Simulation summary

formula, symmetry, case, theory, remark, result
LuxBi1−xVO4 (x = 0.1), I41/a, random substitutional alloy, r²SCAN, -, volume per atom 12.6 Å³ per atom
monoclinic KNd(SO4)2·H2O, P21/c, "substitutional N on the O site, site 4e at 0.3 0.54 0.53", r²SCAN with HSE06 band edges, 4f levels left out, trap level Et − Ev (+/0) 2.18 eV; trap depth Ec − Et (+/0) 5.35 eV; trap level Et − Ev (0/-) 3.52 eV; trap depth Ec − Et (0/-) 4.01 eV
β-gallium oxide, C2/m, substitutional N on the O site paired with a Ga self-interstitial, PBE0, N_O–Ga_i(+4) may not be converged, "complex binding energy (N_O^{•} + Ga_i^{•••} ⇌ (N_O–Ga_i)^{••••}, energy released on pairing) -0.59 eV"
monoclinic yttrium pentaphosphate, C2/c, "substitutional S on the O site, site 8f at 0.08 0.07 0.09", r²SCAN with HSE06 band edges, further charges may be stable, trap level Et − Ev (2+/+) 1.21 eV; trap depth Ec − Et (2+/+) 6.28 eV; trap level Et − Ev (+/0) 1.73 eV; trap depth Ec − Et (+/0) 5.77 eV
rhombohedral Cd3MnCl8, R-3m, -, r²SCAN+U+rVV10, -, layer strain upon isolation from the bulk -0.3 %; bulk interlayer spacing 5.82 angstrom; min. interlayer contact length 3.65 angstrom
orthorhombic InSbS3, Pnma, "substitutional F on the S site, site 4c at 0.31 0.25 0.21, in the growth that favours it most", r²SCAN+rVV10 with HSE06 band edges, further charges may be stable, formation energy at the VBM for charge state +1 -0.62 eV; formation energy at the VBM for charge state 0 1.10 eV; formation energy at the VBM for charge state -1 2.69 eV
Bi2Ir2O7, Fd-3m, "neutral Bi vacancy, Bi-rich", r²SCAN, -, E_f (unrelaxed) 3.63 eV; Δμ_tot 0.0 Bohr magnetons
LiNbO2, R3m, "F on O's site, site 3a at 0 0 0.42", r²SCAN with HSE06 band edges, further charges may be stable, "ZPL position for hole capture by a center of charge 0 1.32 eV; Franck–Condon shift for hole capture at charge 0 0.62 eV; mean phonon energy ħω for hole capture at q = 0 35 meV; HR factor S, lower limit (h⁺ capture, charge state 0) 17.5; classical energy barrier for hole capture by multiphonon emission at charge 0 0.20 eV; Eem (radiative h⁺ capture, initial charge 0) 0.70 eV"
beta-lead(II) oxide, Pbcm, substitutional Cl on the O site, HSE, -, trap level Et − Ev (+/0) 2.96 eV; trap depth Ec − Et (+/0) 0.00 eV
orthorhombic BaY2ZnO5, Pnma, "(011)-oriented surface, terminated by Zn over O", r²SCAN, -, surface energy per unit area 1.08 J m-2
gudmundite (FeSbS), -, substitutional P on the S site, r²SCAN with HSE06 band edges, -, "ZPL energy for electron capture by the 0 charge state 0.72 eV; E_rel (e⁻ capture at q = 0) 0.20 eV; mean phonon energy ħω for electron capture at q = 0 38 meV; S (Huang–Rhys, lower bound) for e⁻ capture at q = 0 5.3; configuration-coordinate crossing-point barrier for electron capture by the 0 charge state 0.34 eV; PL peak position for radiative electron capture by the 0 charge state 0.52 eV"
monoclinic potassium molybdate, C2/m, "(20-1)-oriented surface, terminated by K over O, from the bulk band edges", r²SCAN, -, ionisation energy 5.10 eV
orthorhombic La2Ta3O8S2, Pnnm, H in an interstitial position, HSE, -, trap level Et − Ev (+/0) 0.68 eV; trap depth Ec − Et (+/0) 1.12 eV; trap level Et − Ev (0/-) 1.23 eV; trap depth Ec − Et (0/-) 0.57 eV
rhombohedral perovskite lanthanum aluminate, -, substitutional F on the O site paired with an Al monovacancy, HSE, the host may rearrange around F_O–v_Al(+2); the host may rearrange around v_Al(+1), "complex binding energy (F_O^{•} + V_Al^{•} ⇌ (F_O–V_Al)^{••}, energy released on pairing) 0.83 eV"
orthorhombic Zr2Ga3, Fdd2, "(111)-oriented surface, terminated by Ga over Ga and Zr", r²SCAN, -, work function 4.23 eV
Bi3.571Sb0.429GeTe7, P-3m1, random substitutional alloy, r²SCAN+rVV10, -, mixing energy per atom (ΔE_mix) 0.2 meV atom⁻¹; regular-solution coefficient of the mixing energy 0.007 eV per shared site; density 7.32 g/cm3; relative volume deviation from Vegard's law 0.1 %
RbCdCl3, Pnma, "Cl vacancy, site 4c at 0.33 0.25 0.5, in the growth that favours it most", r²SCAN+rVV10 with HSE06 band edges, -, defect formation enthalpy with the Fermi energy at midgap 0.27 eV
tetragonal Rb2Cu2TiS4, P42/mcm, self-localized electron, r²SCAN, no self-trapped carrier was found, polaron stabilization energy 0.00 eV
monoclinic HfO2, P21/c, Al on Hf's site next to Sc on Hf's site, HSE, the host may rearrange around Al_Hf–Sc_Hf(0), trap level Et − Ev (0/2-) 1.57 eV; trap depth Ec − Et (0/2-) 4.12 eV
orthorhombic Zn2GaO2N, Cmc21, "(100)-oriented surface, terminated by ZnO over GaN, from the bulk band edges", r²SCAN, -, ionisation energy 5.83 eV
monoclinic zirconia, P21/c, substitutional Y on the Zr site paired with F in an interstitial position, r²SCAN, Y_Zr–F_i(0) can rearrange into a lower defect; the host may rearrange around Y_Zr–F_i(0); Y_Zr–F_i can rearrange into a lower defect, trap level Et − Ev (0/2-) 1.02 eV
2H-barium nickelate, -, "substitutional K on the Ba site, in the growth that favours it most", r²SCAN with HSE06 band edges, further charges may be stable, defect formation enthalpy with the Fermi energy at midgap 0.86 eV
Ni2BiS, Pmma, -, r²SCAN+rVV10, -, energy of exfoliation 29.8 meV/Å^2; energy of exfoliation 79 meV atom⁻¹; exfoliation energy from a more stable stacking 34.9 meV/Å^2; monolayer density of states at the Fermi level 0.41 per eV per atom; work function W of the 2D sheet 4.27 eV
stannite copper cadmium tin sulfide, -, substitutional Al on the Sn site, HSE, -, trap level Et − Ev (0/-) 0.06 eV; trap depth Ec − Et (0/-) 1.12 eV